First-principles data

PbSnO2S in Amm2, orthorhombic was studied in SevenNet-l3i5 (machine-learned potential), where its atomic volume equals 17.4 Å3/atom.
Within PET-MAD-S 1.6+D3(BJ) (machine-learned potential), MgScTe2I in I-4m2, tetragonal is found to have an atomic volume of 34.2 Å3/atom.